Simulation summary

We ran r2SCAN+rVV10 on K3LaPu2S6 (C2/m) and found that its electron effective mass along the a axis is 7.2 m_e and its conduction-band effective mass along b is 8.2 m_e.
We ran r2SCAN+rVV10 on CsRbBe<sub>2</sub>Br<sub>6</sub> (C2/c) and found that its m<sub>e</sub>* at 13° from [10−1] is 0.40 m_e and its electron mass transverse to that direction is 0.45 m_e.
When C<sub>11</sub>H<sub>10</sub>BrF<sub>3</sub>N<sub>2</sub>O<sub>3</sub>S (P-1) is calculated with r2SCAN+rVV10, the m<sub>e</sub>* at 14° from [011] is 3.2 m_e, the m<sub>e</sub>* at 12° from [1−11] is 13 m_e and the electron effective mass m* along a direction tilted 12° from the reciprocal axis a* is 16 m_e.
We ran DFT-r2SCAN on Rb<sub>2</sub>GaB<sub>5</sub>O<sub>10</sub>·4H<sub>2</sub>O (C222<sub>1</sub>) and found that its electron effective mass along the a axis is 0.56 m_e, its conduction-band effective mass along b is 0.58 m_e and its electron mass parallel to the c-axis is 0.62 m_e.
We ran r2SCAN+rVV10 on Na<sub>3</sub>Ag<sub>3</sub>Sb<sub>2</sub> (R-3m) and found that its electron effective mass in the ab plane is 0.19 m_e and its electron mass parallel to the c-axis is 0.48 m_e.
When C<sub>16</sub>H<sub>14</sub>Ag<sub>4</sub>I<sub>5</sub>N (Pc) is calculated with r2SCAN+rVV10, the conduction-band effective mass along b is 2.9 m_e.
When Li<sub>4</sub>SrBi<sub>2</sub> (R-3m) is calculated with DFT-r2SCAN, the electron effective mass in the ab plane is 0.48 m_e and the electron mass parallel to the c-axis is 0.25 m_e.
When K<sub>2</sub>Sr<sub>2</sub>TeO<sub>6</sub> (C2/m) is calculated with DFT-r2SCAN, the m<sub>e</sub>* at 11° from [101] is 0.49 m_e, the conduction-band effective mass along b is 0.52 m_e and the m<sub>e</sub>* at 8° from [10−1] is 0.58 m_e.
When YbAl<sub>2</sub>S<sub>4</sub> (Cccm) is calculated with DFT-r2SCAN, the conduction-band effective mass along b is 0.48 m_e, the electron effective mass along the a axis is 0.51 m_e and the electron mass parallel to the c-axis is 2.3 m_e.
We ran DFT-r2SCAN on CsTl<sub>2</sub>NbF<sub>8</sub> (P2/m) and found that its conduction-band effective mass along b is 22 m_e, its electron effective mass m<sub>e</sub>* at 3° from a is 24 m_e and its electron mass 3° off the ab-plane normal is 37 m_e.
When Cd<sub>5</sub>OS<sub>4</sub> (I-4m2) is calculated with DFT-r2SCAN, the electron effective mass in the ab plane is 0.16 m_e and the electron mass parallel to the c-axis is 0.15 m_e.
When BiN<sub>2</sub>F<sub>5</sub> (Immm) is calculated with r2SCAN+rVV10, the electron effective mass along the a axis is 0.98 m_e, the electron mass parallel to the c-axis is 2.0 m_e and the conduction-band effective mass along b is 2.8 m_e.
When Li2PdNpO6 (R3) is calculated with DFT-r2SCAN, the electron effective mass in the ab plane is 2.4 m_e and the electron mass parallel to the c-axis is 1.1 m_e.
When layered LiFeO<sub>2</sub> (R-3m) is calculated with r2SCAN+U, the electron effective mass in the ab plane is 1.4 m_e.
We ran DFT-r2SCAN on PmSm<sub>4</sub>N<sub>5</sub> (I4) and found that its electron effective mass in the ab plane is 0.11 m_e and its electron mass parallel to the c-axis is 0.55 m_e.
When TlThBr<sub>5</sub> (Immm) is calculated with r2SCAN+rVV10, the conduction-band effective mass along b is 0.77 m_e, the electron effective mass along the a axis is 0.95 m_e and the electron mass parallel to the c-axis is 20 m_e.
When K<sub>2</sub>CdO<sub>2</sub> (Pbcn) is calculated with DFT-r2SCAN, the electron mass parallel to the c-axis is 0.38 m_e, the conduction-band effective mass along b is 0.44 m_e and the electron effective mass along the a axis is 0.47 m_e.
We ran r2SCAN+U+rVV10 on Mn(SO4)2·2H2O (P-1) and found that its m<sub>e</sub>* at 6° from b is 4.8 m_e, its electron mass 6° off the ab-plane normal is 5.7 m_e and its electron effective mass m* along a direction tilted 3° from the reciprocal axis a* is 49 m_e.
When NaAlF4 (Cmcm) is calculated with DFT-r2SCAN, the electron effective mass along the a axis is 0.58 m_e, the conduction-band effective mass along b is 0.59 m_e and the electron mass parallel to the c-axis is 0.59 m_e.
When Rb<sub>4</sub>As<sub>2</sub>O<sub>7</sub> (C2) is calculated with DFT-r2SCAN, the m<sub>e</sub>* at 8° from [101] is 0.45 m_e, the m<sub>e</sub>* at 12° from [10−1] is 0.51 m_e and the conduction-band effective mass along b is 0.53 m_e.
We ran r2SCAN+rVV10 on Na3CeY2Se6 (C2/m) and found that its conduction-band effective mass along b is 0.78 m_e, its electron effective mass m<sub>e</sub>* at 3° from a is 0.79 m_e and its electron mass 3° off the ab-plane normal is 0.83 m_e.
When SrLaAgTe<sub>2</sub>S (Cmcm) is calculated with r2SCAN+rVV10, the electron effective mass along the a axis is 0.43 m_e, the conduction-band effective mass along b is 0.71 m_e and the electron mass parallel to the c-axis is 1.0 m_e.
When Cs2Pa2S5 (Cmce) is calculated with r2SCAN+rVV10, the electron mass parallel to the c-axis is 5.0 m_e, the conduction-band effective mass along b is 5.3 m_e and the electron effective mass along the a axis is 22 m_e.
We ran r2SCAN+rVV10 on Cs<sub>2</sub>Rb<sub>3</sub>Cl<sub>5</sub> (C2/m) and found that its conduction-band effective mass along b is 0.43 m_e, its electron effective mass m<sub>e</sub>* at 5° from a is 0.49 m_e and its electron mass 5° off the ab-plane normal is 0.50 m_e.
We ran r2SCAN+rVV10 on La<sub>2</sub>AuScTe<sub>5</sub> (Cmc2<sub>1</sub>) and found that its electron effective mass along the a axis is 0.39 m_e, its electron mass parallel to the c-axis is 0.68 m_e and its conduction-band effective mass along b is 0.92 m_e.
We ran r2SCAN+rVV10 on C<sub>13</sub>H<sub>19</sub>NO<sub>7</sub> (P2<sub>1</sub>) and found that its conduction-band effective mass along b is 2.9 m_e.
We ran DFT-r2SCAN on Ba<sub>2</sub>Eu(AsO<sub>4</sub>)<sub>2</sub> (R-3m) and found that its electron effective mass in the ab plane is 0.43 m_e and its electron mass parallel to the c-axis is 0.42 m_e.
We ran r2SCAN+U on Ni<sub>3</sub>Ti<sub>3</sub>Te<sub>2</sub>O<sub>16</sub> (Cm) and found that its conduction-band effective mass along b is 1.2 m_e.
We ran r2SCAN+rVV10 on C<sub>8</sub>H<sub>3</sub>B<sub>2</sub>Br<sub>4</sub>MnO<sub>3</sub> (P-1) and found that its m<sub>e</sub>* at 13° from [10−1] is 6.9 m_e, its m<sub>e</sub>* at 20° from [1−11] is 10 m_e and its conduction-band effective mass 15° off the ac-plane normal is 22 m_e.
We ran DFT-r2SCAN on monoclinic CuMgO2 (P2_1/m) and found that its conduction-band effective mass along b is 0.85 m_e.
When C5H4CdN2O5 (P21/c) is calculated with r2SCAN+rVV10, the conduction-band effective mass at 9° from the c axis is 1.9 m_e, the conduction-band effective mass along b is 4.8 m_e and the electron effective mass m* along a direction tilted 9° from the reciprocal axis a* is 20 m_e.
When ScI<sub>3</sub> (R-3) is calculated with r2SCAN+rVV10, the electron effective mass in the ab plane is 2.2 m_e and the electron mass parallel to the c-axis is 7.0 m_e.